Simulation summary

[vdW-DF2] Mg₃Zn₃S₂Se₄ [Cm, #8]: E_f = -1.17 eV atom⁻¹